We ran r²SCAN on an O atom (bonded to 2 In, 1 Ga and 1 Zn; 3.52 Å from the defect) at an O vacancy (charge +2; the missing O was bonded to 2 In and 1 Zn; nearest metals Zn at 2.0 Å, In at 2.1 Å, In at 2.3 Å, Zn at 2.7 Å and Zn at 3.1 Å) in InGaZnO4 in the amorphous phase (remark: such values missed their lab check; a learned potential made the glass) and found that its ¹⁷O NMR quadrupolar coupling parameter C_Q is -2.77 MHz and its EFG tensor asymmetry is 0.26.